Compound	Symmetry	Case	Functional	Remark	Result
TaP	I41md	free-standing 1.14 nm thick (001) film, 8 atomic layers, unlike faces with the top one Ta-terminated	PBEsol on rescaled r2SCAN geometries	functionals differ widely on its moments	DOS at E<sub>F</sub> 0.624 states/(eV atom)
freestanding Hf<sub>0.5</sub>Zr<sub>0.5</sub>O<sub>2</sub> membrane with (001) faces and 6 cation layers, derived from the centrosymmetric Pbcn polymorph	-	indexing cell: 5.0 × 5.7 × 5.2 Å, cation order: alternating Hf/Zr planes, adsorbates: none	r2SCAN on r2SCAN+rVV10 geometries	not checked against measurements	γ<sub>surf</sub> (mean of both faces) 1.72 J m⁻²; energy measured from that of the bulk P21/c monoclinic structure 610.9 meV per cation; relative energy of the parent bulk polymorph, referenced to bulk monoclinic P21/c 107.5 meV per cation; abs. face-to-face vacuum-level offset 0.00 eV
surface scission of the Al–N(CH<sub>3</sub>)<sub>2</sub> bond, Al(N(CH<sub>3</sub>)<sub>2</sub>)* → Al* + N(CH<sub>3</sub>)<sub>2</sub>*, on RhAl(110) with mixed Al/Rh termination	-	-	r2SCAN+rVV10//rev-vdW-DF2	the same calculation in rev-vdW-DF2 missed its lab check	intrinsic activation energy of the surface step, from the adsorbed reactant 1.26 eV
thermal-mode ALD of IrAl, step 1 IrH(PF3)4, step 2 AlCl3, step 3 H2, on the IrAl(110) growth surface with both Al and Ir in the terminating layer	-	doses: 10 Pa for 2 s then 100 Pa for 10 s then 100 Pa for 10 s, with 5 s purges	a mean-field microkinetic model on rev-vdW-DF2 (worse than guessing on published processes)	this model missed its lab check; growth from the precursor alone may be false; no growth of IrAl; that may be false, as this functional puts deposition too far uphill	net per-cycle Al growth at 300 °C 0.00 atoms/nm²; net per-cycle Ir growth at 300 °C 0.00 atoms/nm²; net per-cycle Al growth at 400 °C 0.00 atoms/nm²; net per-cycle Ir growth at 400 °C 0.00 atoms/nm²
Si(110), with one F on each top Si atom	-	etch step (*Si)(*SiF)SiF2 + HF(g) → (*SiF)SiF3 + *SiH (HF breaking the Si-Si back bond; once the site has reacted with 1 F2), 1.25 nm² cell	transition-state theory on RPBE//r2SCAN+rVV10	r2SCAN+rVV10 missed its lab check on barriers	log10(r/s⁻¹) for barrier crossing per vacant site from the gas at 1 Torr and 25 °C -22.0; log10(r/s⁻¹) for barrier crossing per vacant site from the gas at 1 Torr and 250 °C -11.5; log10(r/s⁻¹) for barrier crossing per vacant site from the gas at 1 Torr and 600 °C -5.9
O at the coincidence interface of Ru(0001) with N-terminated WC-type TaN(0001)	-	most stable interstitial site, one solute atom per 1.01 nm², matched at 16:13 surface cells, rotated by 13.9°, TaN strained by 2.2% and 2.2%	r²SCAN	not checked against measurements; an idealized interface, with no sites tried inside the TaN	ΔE<sub>seg</sub> from a bulk Ru interstitial site (negative = attractive) -0.58 eV
the Σ11 (332)[1-10] symmetric tilt grain boundary in rock-salt TaC	-	-	r²SCAN	not checked against measurements; a lower structure may exist	interfacial energy of the grain boundary 2.079 J m⁻²; interfacial excess volume per unit area 0.17 Å
c-boron nitride	-	point defect Ru<sub>i</sub>	r²SCAN	-	Ru–B nearest-neighbour bond length for charge +2 1.90 Å; Ru–B nearest-neighbour bond length for charge +1 1.92 Å; Ru–B nearest-neighbour bond length for charge 0 1.93 Å; Ru–N nearest-neighbour bond length for charge -1 1.80 Å; Ru–N nearest-neighbour bond length for charge -2 1.81 Å